Computed values

triclinic BaGa₂SiSe₆ (space group P1) by r2SCAN => E_f -1.05 eV/atom
Fe3Ge2 (space group P-6m2) by r2SCAN => E_f 0.03 eV/atom
tetragonal Zn₅Se₄S (space group I-4) by HSE06 => E_f -0.89 eV/atom
tetragonal Rh₃Zn₄ (space group I4/mmm) by r2SCAN => E_f -0.41 eV/atom
trigonal Zr₃Te₄S₂ (space group P3m1) by rev-vdW-DF2 => E_f -1.13 eV/atom
MgTi4O8 (space group F-43m) by PBEsol => E_f -3.00 eV/atom
monoclinic lead hydroxybromide (space group C2/m) by r2SCAN+rVV10 => E_f -1.19 eV/atom
orthorhombic Bi₃SbO₇ (space group Cmcm) by r2SCAN => E_f -1.38 eV/atom
matlockite-type bismuth oxyiodide by HSE06+D3 => E_f -1.00 eV/atom
Fe2Co2Ge (space group R-3m) by r2SCAN => E_f -0.17 eV/atom
tetragonal K₂HgSnTe₄ (space group I-42m) by r2SCAN => E_f -0.70 eV/atom
orthorhombic NbV₂C (space group Cmmm) by r2SCAN => E_f -0.39 eV/atom